We ran r²SCAN on the Mg-Bi compound Mg₂Bi (space group P6/mmm) and found that its Fermi-surface average of vF is 9.731 10⁵ m/s.
In the lab, Ni3Si (Pm-3m) shows a Young's modulus of 139.3 GPa. We ran GGA-PBE on beta1-Ni₃Si and found that its Fermi-surface average of vF is 1.618 10⁵ m/s, its isotropic shear modulus μ (Hill approximation) is 105.3 GPa, its Hill Young's modulus EH is 271.3 GPa, its stiffness matrix element C11 is 314.8 GPa, its stiffness matrix element C12 is 162.3 GPa and its stiffness matrix element C44 is 130.8 GPa.
We ran AM05 on Ag (space group Im3̄m) and found that its Fermi-surface average of vF is 13.90 10⁵ m/s, its stiffness matrix element C11 is 106.2 GPa, its stiffness matrix element C12 is 113.3 GPa and its stiffness matrix element C44 is 74.28 GPa.
We ran GGA-PBEsol on palladium germanide (Pd₃Ge) (space group Pm3̄m) and found that its Fermi-surface average of vF is 2.563 10⁵ m/s.